First-principles data

TiCl4* + AlCl2* -> AlCl3* + TiCl3* on Al-terminated Al3Ti (110)
functional: harmonic transition-state theory on r2SCAN+rVV10//rev-vdW-DF2
remark: the same calculation in rev-vdW-DF2 missed its lab check on barriers; may include the slab's own magnetism
log10 of the forward rate constant in s⁻¹ (200 °C, per site at unit coverages): 9.1
log10 of the forward rate constant in s⁻¹ (300 °C, per site at unit coverages): 9.7
log10 of the forward rate constant in s⁻¹ (400 °C, per site at unit coverages): 10.1
log10 of the backward rate constant in s⁻¹ (300 °C, per site at unit coverages): 9.9

first transition state in the aqueous cleavage of the Si-O bond of Si(C3H7)(OH)2-OSiH3 (a cluster model of a low-k film or a silane's monolayer) by HF2⁻, 3 further explicit waters, etchant at 1 mol/L, associative path; at this point: Si-F forms
functional: B3LYP-D4/C-PCM
Si-O distance (bond to the leaving group): 1.686 Å
magnitude of the imaginary frequency: 139 cm-1
Si-F distance (forming bond): 2.196 Å
angle between the forming bond and the bond to the leaving group: 170 degrees

the gas-phase ion-pair formation e⁻ + Mo(EtCp)2H → Mo(EtCp)2⁺ + H⁻ + e⁻
functional: r2SCAN-D4//ωB97X-D3(BJ)
remark: not checked against measurements
thermochemical threshold energy at 0 K: 7.62 eV

BCl⁻ formation by electron attachment to gas-phase BFCl with loss of a neutral fluorine atom
functional: ωB97M-V//ωB97X-D3(BJ)
remark: not checked against measurements
thermochemical threshold energy at 0 K: 5.43 eV